At the PBEsol level, ordered In0.5Ga0.5N (P3m1) (+2% biaxial strain in the (10-10) plane) shows a cell length c of 5.610 Å, a D_calc of 6.428 g/cm³, a mean nearest-neighbour (NN) spacing of 2.007 Å, a shortest bond length from N to its first coordination sphere of 1.944 Å, a maximum distance from N to its first-shell neighbors of 2.200 Å and a perpendicular strain ε⊥ along the (10-10) normal of -1.519 %.
According to PBE, 10H-ZnS (-1.5% biaxial strain in the (10-10) plane) has a cell length c of 30.98 Å, a D_calc of 4.081 g/cm³, a mean nearest-neighbour (NN) spacing of 2.338 Å, a shortest bond length from Zn to its first coordination sphere of 2.337 Å, a maximum distance from Zn to its first-shell neighbors of 2.354 Å and a perpendicular strain ε⊥ along the (10-10) normal of 1.190 %. As measured, unstrained ZnS (wurtzite 10H, P63mc) has a = 3.824, c = 31.2 Å. As measured, unstrained ZnS (α, P63mc) has a density of 4.087 g/cm³.
At the PBE+D3(BJ) level, Bi2Sb2Se3Te3 (R3m) (-1% uniaxial strain along [11-20]) shows a cell length c of 58.52 Å, a D_calc of 7.172 g/cm³, a mean nearest-neighbour (NN) spacing of 2.976 Å, a shortest bond length from Sb to its first coordination sphere of 2.975 Å, a maximum distance from Sb to its first-shell neighbors of 3.017 Å and an average transverse strain of 0.330 %.
At the PBE level, CuAlAsBr (I2_12_12_1) (+1.6% biaxial strain in the (001) plane) (remark: doubtful) shows a cell length c of 11.27 Å and a perpendicular strain ε⊥ along the (001) normal of -1.527 %.